Simulation summary

When SiAs in I4mm, tetragonal (using the GeAs cell parameters) is calculated with GGA-PBEsol, the resistivity times mean free path, ρλ (in the basal plane) is 8.337 10⁻¹⁶ Ω m² and the resistivity times mean free path, ρλ (along c) is 56.87 10⁻¹⁶ Ω m².